Simulation summary

crystal & symmetry & system & method & remark & result \\
\hline
wurtzite ZnTe & P63mc & Bi atom occupying a Te lattice site (Bi_{Te}), site fraction 1/18 & PBE0 & doubtful & net spin moment of the cell 1 μB \\
Cd3Hg3S2Se4 & P3m1 & Sb atom occupying a Se lattice site (Sb_{Se}) (site 2 of 4), 8.33% Sb doping & DFT-r2SCAN & doubtful: the moment doesn't fit the electron count, so bands are partly filled on this k-mesh & net spin moment of the cell 0.556 μB; largest spin moment on one atom 0.100 μB \\
lead aluminum tin oxide PbAl2SnO6 & R3 & P atom occupying an O lattice site (P_{O}) (site 1 of 2), 8.33% P doping & DFT-PBEsol & - & net spin moment of the cell 1 μB; largest spin moment on one atom 0.235 μB \\
magnesium zinc oxide MgZn2O3 & P1 & neutral Mg vacancy (V_{Mg}) (site 1 of 2), 24-atom host supercell & DFT-PBE & - & net spin moment of the cell 2 μB; largest spin moment on one atom 0.329 μB \\
CdI2-type FeBr2 & - & Ag atom occupying a Fe lattice site (Ag_{Fe}), 11.1% Ag doping & rev-vdW-DF2 & - & net spin moment of the cell 33 μB; largest spin moment on one atom 3.502 μB \\
WMoS2Se2 & P-6m2 & neutral Mo vacancy, 24-atom cell & DFT (LDA) & doubtful: the moment doesn't fit the electron count, so bands are partly filled on this k-mesh & net spin moment of the cell 1.781 μB; largest spin moment on one atom 0.256 μB \\
hafnium tin oxide HfSn3O8 & C222 & N atom occupying an O lattice site (N_{O}) (site 3 of 3), 12.5% N doping & DFT-PBEsol & - & net spin moment of the cell 1 μB; largest spin moment on one atom 0.692 μB \\
phenacite-type Ge3N4 & - & neutral N vacancy (V_{N}) (site 1 of 2), 42-atom host supercell & DFT-PBE & - & net spin moment of the cell 0.927 μB; largest spin moment on one atom 0.045 μB \\
calcium lead oxide Ca2PbO4 & Pbam & neutral Ca vacancy (V_{Ca}), 28-atom host supercell & PBEsol+U+D3 & - & net spin moment of the cell 1.998 μB; largest spin moment on one atom 0.494 μB \\
NiGa2S4 & C2/m & neutral S vacancy (4-fold site), 28-atom cell & rev-vdW-DF2 & doubtful & net spin moment of the cell 0.217 μB; largest spin moment on one atom 1.061 μB \\
sodium rhenium oxide Na5ReO6 & C2/m & neutral O vacancy (V_{O}) (site 1 of 2), 36-atom host supercell & LAK & - & net spin moment of the cell 2 μB; largest spin moment on one atom 0.853 μB \\
In2Al4NP5 & P1 & neutral Al vacancy (V_{Al}) (site 3 of 4), 24-atom host supercell & DFT-PBEsol & doubtful & net spin moment of the cell 0.136 μB; largest spin moment on one atom 0.024 μB \\